{"formula": "the reaction Ru(C2H5)Cp(CO)* → Ru(C2H5)(Cp)* + CO* on Ru(10-15)", "xc": "harmonic transition-state theory on optB88-vdW//rev-vdW-DF2", "remark": "the same calculation in rev-vdW-DF2 missed its lab check on barriers; the barrier may be far too high, as the path may not begin at the reactant's lowest pose", "log10 k_f(200 °C) in s⁻¹": 7.5, "log10 k_f(300 °C) in s⁻¹": 8.5, "log10 k_f(400 °C) in s⁻¹": 9.1, "log10 of the reverse rate constant in s⁻¹ at 300 °C, per site at unit coverages": 8.0}
{"formula": "cyclo[C(CHCH3)CHCHCHCH]* → cyclo[C(CHCH2)CHCHCHCH]* + H* on Mo(110)", "xc": "harmonic transition-state theory on RPBE//rev-vdW-DF2", "log10 k_f(200 °C) in s⁻¹": 10.0, "log10 k_f(300 °C) in s⁻¹": 10.5, "log10 k_f(400 °C) in s⁻¹": 10.9, "log10 of the reverse rate constant in s⁻¹ at 300 °C, per site at unit coverages": 4.3, "log10 of the reactive sticking coefficient at 300 °C": 0.0}